Computed values

Calculations on BiRhS (P213) with r²SCAN yield a ρ_calc of 9.67 g/cm^3, a decomposition energy ΔEd (compound minus competing phases) of -69 meV atom⁻¹ and an E_coh per atom of 4.05 eV per atom. In experiments on it, the density is 9.88 g/cm³ (pyrite-type derivative, 298 K, X-ray density).
With r2SCAN+rVV10, we obtain for cuprite dicopper oxide a ρ_calc of 6.27 g/cm^3 and an E_coh per atom of 4.18 eV per atom. Experiment gives Cu2O (Pn-3m) a density of 6.14 g/cm³ (298 K) and a cohesive energy of 1094.4 kJ/mol, or 3.7809 eV per atom (298 K).
With GGA-PBEsol, we obtain for orthorhombic Ir3Pd3Pt4H2 (Pmm2) a ρ_calc of 18.26 g/cm^3 and a DOS at the Fermi level of 1.05 per eV per atom.
With r²SCAN, we obtain for NdRe6Si2 (P4/mmm) a ρ_calc of 14.95 g/cm^3 and a DOS at the Fermi level of 0.443 per eV per atom.
Calculations on monoclinic NOClF4 (Cm) with r2SCAN+D4 yield a ρ_calc of 2.27 g/cm^3 and a decomposition energy ΔEd (compound minus competing phases) of 33 meV atom⁻¹.
With r²SCAN, we obtain for tetragonal Y2RhAg (P4/mmm) a ρ_calc of 7.37 g/cm^3, a decomposition energy ΔEd (compound minus competing phases) of 2 meV atom⁻¹, an E_coh per atom of 4.74 eV per atom and a DOS at the Fermi level of 0.60 per eV per atom.
With r²SCAN, we obtain for tetragonal CaLaSnH (P4/nmm) a ρ_calc of 5.01 g/cm^3, an E_coh per atom of 3.64 eV per atom and a DOS at the Fermi level of 0.062 per eV per atom.
Calculations on TiBeB (Imma) with GGA-PBE yield a ρ_calc of 3.80 g/cm^3, a decomposition energy ΔEd (compound minus competing phases) of 20 meV atom⁻¹, an E_coh per atom of 5.70 eV per atom and a DOS at the Fermi level of 0.34 per eV per atom.
Calculations on orthorhombic BaAg2SiS4 (I222) with r2SCAN+rVV10 yield a ρ_calc of 4.67 g/cm^3, a decomposition energy ΔEd (compound minus competing phases) of -25 meV atom⁻¹ and an E_coh per atom of 4.28 eV per atom.
Calculations on tetragonal LiPt3Cd2H (P4/mmm) with r²SCAN yield a ρ_calc of 13.90 g/cm^3, an E_coh per atom of 3.71 eV per atom and a DOS at the Fermi level of 0.257 per eV per atom.
With r²SCAN, we obtain for trigonal MoCu4Be7 (P3m1) a ρ_calc of 5.89 g/cm^3, a decomposition energy ΔEd (compound minus competing phases) of 148 meV atom⁻¹, an E_coh per atom of 4.01 eV per atom and a DOS at the Fermi level of 0.42 per eV per atom.
With r2SCAN+rVV10, we obtain for Hf3Te2 (I4/mmm) a ρ_calc of 10.60 g/cm^3, a decomposition energy ΔEd (compound minus competing phases) of -30 meV atom⁻¹, an E_coh per atom of 5.72 eV per atom and a DOS at the Fermi level of 0.38 per eV per atom.